Computed values

With r2SCAN, we obtain for InY2Zn6 (#164) an absorption of a small sphere in water (400 to 700 nm) of 17 μm²/μm³ and an absorption of a small sphere in water (700 to 1350 nm) of 4.3 μm²/μm³.

Calculations on CaMgIn3 (I-4m2) with r2SCAN yield an absorption of a small sphere in water (400 to 700 nm) of 11 μm²/μm³ and an absorption of a small sphere in water (700 to 1350 nm) of 5.1 μm²/μm³.

Calculations on Ta2Ru5ZnB2 (P4/mbm) with r2SCAN yield an absorption of a small sphere in water (400 to 700 nm) of 8.0 μm²/μm³ and an absorption of a small sphere in water (700 to 1350 nm) of 4.0 μm²/μm³.

With r2SCAN, we obtain for Ag2AlSc (#194) an absorption of a small sphere in water (400 to 700 nm) of 18 μm²/μm³ and an absorption of a small sphere in water (700 to 1350 nm) of 8.1 μm²/μm³.

With r2SCAN, we obtain for Pd4Y (#74) an absorption of a small sphere in water (400 to 700 nm) of 15 μm²/μm³ and an absorption of a small sphere in water (700 to 1350 nm) of 5.4 μm²/μm³.

Calculations on Mg2N4NbTa (#10) with r2SCAN yield an absorption of a small sphere in water (400 to 700 nm) of 16 μm²/μm³ and an absorption of a small sphere in water (700 to 1350 nm) of 13 μm²/μm³.

Calculations on Zr10Ga6N (P-31m) with r2SCAN yield an absorption of a small sphere in water (400 to 700 nm) of 15 μm²/μm³ and an absorption of a small sphere in water (700 to 1350 nm) of 6.0 μm²/μm³.

With r2SCAN, we obtain for PPd6Sn2 (#189) an absorption of a small sphere in water (400 to 700 nm) of 17 μm²/μm³ and an absorption of a small sphere in water (700 to 1350 nm) of 4.3 μm²/μm³.

Calculations on AuBi2Pd2 (#127) with r2SCAN yield an absorption of a small sphere in water (400 to 700 nm) of 13 μm²/μm³ and an absorption of a small sphere in water (700 to 1350 nm) of 3.9 μm²/μm³.

With r2SCAN+rVV10, we obtain for La3Se4Sr (#65) an absorption of a small sphere in water (400 to 700 nm) of 21 μm²/μm³ and an absorption of a small sphere in water (700 to 1350 nm) of 29 μm²/μm³.

With r2SCAN, we obtain for ruthenium monosilicide (#14) an absorption of a small sphere in water (400 to 700 nm) of 8.1 μm²/μm³ and an absorption of a small sphere in water (700 to 1350 nm) of 5.2 μm²/μm³.

Calculations on NSc3Sn (#221) with r2SCAN yield an absorption of a small sphere in water (400 to 700 nm) of 16 μm²/μm³ and an absorption of a small sphere in water (700 to 1350 nm) of 6.3 μm²/μm³.

With r2SCAN, we obtain for Ni6ZnAl5 (Cmmm) an absorption of a small sphere in water (400 to 700 nm) of 22 μm²/μm³ and an absorption of a small sphere in water (700 to 1350 nm) of 8.3 μm²/μm³.

With r2SCAN, we obtain for Ni3RuSc2 (#194) an absorption of a small sphere in water (400 to 700 nm) of 12 μm²/μm³ and an absorption of a small sphere in water (700 to 1350 nm) of 4.2 μm²/μm³.

With r2SCAN, we obtain for IrPdSb (#11) an absorption of a small sphere in water (400 to 700 nm) of 13 μm²/μm³ and an absorption of a small sphere in water (700 to 1350 nm) of 3.7 μm²/μm³.

With r2SCAN, we obtain for Mg2NiZn (#44) an absorption of a small sphere in water (400 to 700 nm) of 11 μm²/μm³ and an absorption of a small sphere in water (700 to 1350 nm) of 6.2 μm²/μm³.